Simulation summary

Compound  Symmetry  Method  Volume [Å³/atom]
BaGaBi2  C2/c  r²SCAN  33.5